Within DFT (PBE), ordered Ta0.25Nb0.75P (C2, No. 5) (remark: doubtful: it includes the strain energy of another functional's geometry) is found to have an energy of mixing from NbP and TaP in the I41md structure of -1.022 meV/atom.